Computed values

substitutional fluorine impurity (F_O) in amorphous InGaZnO4, where the host O had bonds of 1.82 Å to Ga, 2.01 Å to Zn and 2.11 Å to In / DD-PBE0 (remark: a learned potential made the glass; not checked against measurements; one site in one model) / incorporation energy of ½F2 into the O vacancy (initial charge 0, final charge +1, Fermi energy at the CBM, negative if exothermic) -3.72 eV / incorporation energy of ½F2 into the O vacancy (initial charge +2, final charge +1, Fermi energy at the CBM, negative if exothermic) -4.93 eV